YbC<sub>6</sub>(0001) surface in P6<sub>3</sub>/mmc, No. 194
functional: r2SCAN+rVV10
surface energy: 0.66 J/m2

defect chalcopyrite Ga<sub>2</sub>ZnS<sub>4</sub>(100) surface
functional: r2SCAN+rVV10
surface energy: 0.77 J/m2